Simulation summary

Formula; Theory; Remark; Hopping barrier on the upper terrace [eV]; Hopping barrier along the step's foot [eV]; Barrier for descending the step by a hop, from its upper edge [eV]; Ehrlich-Schwoebel barrier by a hop (descent saddle less terrace saddle) [eV]; Barrier for descending the step by exchange, from its upper edge [eV]; Ehrlich-Schwoebel barrier by exchange (descent saddle less terrace saddle) [eV]
isolated W atom adsorbed at the B-type ledge of Os(0001) (triangular microfacet geometry); RPBE; the same calculation in r2SCAN+rVV10 missed its lab check on barriers; 0.726; 1.032; 0.883; 0.302; 0.982; 0.401